Computed values

Task: estimate the HSE06@PBE result for Y₂GeSiO₇ [Pm] (+2% biaxial strain in the (001) plane, other dimensions held).
Answer: calculated E_gap 5.83 eV

Task: estimate the DFT-PBE result for Ba2BiTaO6 [P4/mmm] (at 3 GPa).
Answer: relative volume change -2.578 %

Q: What does PET-OMAD-S+D3(BJ) (machine-learned potential) give for Ga₅In₂P₇ [R3m]?
A: The modulus of rigidity (Hill average) is 38.29 GPa, the Young's modulus E in the Hill approximation is 98.82 GPa, the C11 is 135.9 GPa, the C12 is 51.68 GPa, the C13 is 44.45 GPa and the C33 is 155.6 GPa.

Q: What does SevenNet-l3i5 (machine-learned potential) give for Sr3Ti2NbO9 [P4/mmm]?
A: The K0 is 160 GPa.

Q: What does DFT-PBEsol give for Al₆GaAs₇ [I4̄m2]?
A: The average volume per atom is 22.9 Å³/atom.

Task: estimate the DFT-PBEsol result for ZnCdS₂ [P3m1].
Answer: directionally averaged hole effective mass (harmonic mean) 0.404 mₑ

Q: What does PET-OMat-S (machine-learned potential) give for Al₆N₅P [P3m1]?
A: The modulus of rigidity (Hill average) is 90.36 GPa, the Young's modulus E in the Hill approximation is 226.6 GPa, the C11 is 263.8 GPa, the C12 is 81.79 GPa, the C13 is 96.10 GPa and the C33 is 311.4 GPa.

Q: What does SCAN give for Zn₂MgCdSe₄ [P4̄2m] (+1.6% biaxial strain in the (110) plane)?
A: The calculated Eg^dir is 1.518 eV.

Task: estimate the PET-MAD-S 1.6 (machine-learned potential) result for CsCl-type MgLi.
Answer: modulus of rigidity (Hill average) 15.14 GPa, Young's modulus E in the Hill approximation 38.14 GPa, C11 34.64 GPa, C12 22.42 GPa, C44 27.31 GPa and Voigt-Reuss-Hill Poisson ratio ν_VRH 0.260

Task: estimate the RPBE+D3 result for CuAu-ordered GaAlAs2 [P-4m2].
Answer: lowest Γ-point phonon frequency excluding acoustic modes (imaginary reported as negative) 83.64 cm⁻¹

Q: What does DFT (LDA) give for ScCu2InO4 [C2/m] (-3% biaxial strain in the (001) plane)?
A: The longest In–X distance (X = first-shell neighbor) is 2.188 Å.

Task: estimate the DFT-PBEsol result for YScTi2O7 [C2] (+1% uniaxial strain along [100]).
Answer: longest Sc–X distance (X = first-shell neighbor) 2.197 Å and avg. transverse strain εT -0.461 %

Task: estimate the SCAN result for PbFCl [P6₃/mmc] (-1% uniaxial strain along [0001]) (remark: doubtful).
Answer: effective mass of electrons 0.59 mₑ

Task: estimate the revTPSS result for Sn₃Ge₄Si₃ [Cm] (+3% biaxial strain in the (11-20) plane).
Answer: average volume per atom 26.5 Å³/atom

Task: estimate the PET-OMat-S (machine-learned potential) result for Ge₃C [P4̄m2].
Answer: average volume per atom 17.4 Å³/atom

Task: estimate the DFT (LDA) result for Hf3Zr2C2N3 [Cm] (+3% biaxial strain in the (100) plane).
Answer: DOS within ~0.2 eV of EF 0.265 states/eV per atom

In the lab, unstrained ZrBaO3 (cubic perovskite, Pm-3m) shows a band gap of 5.3 eV.
Task: estimate the DFT-r2SCAN result for cubic ZrBaO₃ (-3% biaxial strain in the (001) plane).
Answer: calculated E_gap 3.62 eV

Q: What does rSCAN give for NiFe₂ [P3̄m1]?
A: The calculated E_gap is 0.00 eV.

Task: estimate the PBE+U result for ReGd₃C₇ [Cmcm].
Answer: maximum site-projected spin moment 6.880 μ_B

Q: What does GW (G0W0 from PBE) give for Sr3GeSe [P3m1]?
A: The calculated Eg^dir is 1.073 eV.

Task: estimate the MS2 result for Co₂NBr [P3m1].
Answer: DOS within ~0.2 eV of EF 0.993 states/eV per atom, average vF 1.822 10⁵ m/s, near-EF spin polarization -27.93 % and maximum site-projected spin moment 2.217 μ_B

Task: estimate the DFT (LDA) result for RuVBa₂O₆ [P4/mmm] (remark: doubtful).
Answer: net magnetic moment μ 0.09 Bohr magnetons per atom

Q: What does vdW-DF-cx give for PtMnSb [I-4m2] (remark: not the ground state; doubtful: it includes the strain energy of another functional's geometry)?
A: The ΔHf is -0.10 eV atom⁻¹.

Q: What does DFT (LDA) give for AlCuIr [F4̄3m]?
A: The DOS within ~0.2 eV of EF is 0.433 states/eV per atom and the average vF is 5.099 10⁵ m/s.